Simulation summary

1. ZnS (P6$_3$mc, No. 186), shear strain of +3.38% between the [1$\bar{1}$00] and [0001] directions: PBE mean distance to the nearest neighbour 2.350 Å, shortest distance from S to its first shell of neighbours 2.348 Å, longest distance from S to its first shell of neighbours 2.366 Å
2. Hf$_2$CN (Pm, No. 6), shear strain of +1.2% between the [001] and [100] directions: r²SCAN mean distance to the nearest neighbour 2.259 Å, shortest distance from C to its first shell of neighbours 2.241 Å, longest distance from C to its first shell of neighbours 2.329 Å
3. Ti$_3$NbO$_8$ (C222, No. 21), shear strain of +3% between the [100] and [010] directions: PBE mean distance to the nearest neighbour 1.965 Å, shortest distance from Ti to its first shell of neighbours 1.940 Å, longest distance from Ti to its first shell of neighbours 2.019 Å
4. ordered MgS$_{0.5}$Se$_{0.5}$ (P3m1, No. 156), uniaxially strained by +2% along [0001], zero transverse strain: PBEsol mean distance to the nearest neighbour 2.495 Å, shortest distance from S to its first shell of neighbours 2.469 Å, longest distance from S to its first shell of neighbours 2.491 Å
5. Sc$_3$BSn (Pm$\bar{3}$m, No. 221), using the Sc$_3$BPb cell parameters: PBEsol mean distance to the nearest neighbour 2.504 Å, mean distance from the Sn site to its 12 nearest neighbours 3.270 Å
6. Hf$_2$N$_2$IBr, isolated sheet: PBE mean distance to the nearest neighbour 2.434 Å, height between the outermost atoms 6.767 Å, lattice constant a 3.679 Å, mean distance from the I site to its 6 nearest neighbours 3.228 Å
7. FeNi$_3$ (Pmmn, No. 59), shear strain of +1.5% between the [100] and [001] directions: PBEsol mean distance to the nearest neighbour 2.440 Å, shortest distance from Fe to its first shell of neighbours 2.444 Å, longest distance from Fe to its first shell of neighbours 2.483 Å
8. BiInAuCo (Pmn2$_1$, No. 31), shear strain of +1.5% between the [001] and [010] directions: r²SCAN mean distance to the nearest neighbour 2.654 Å, shortest distance from Au to its first shell of neighbours 2.736 Å, longest distance from Au to its first shell of neighbours 3.491 Å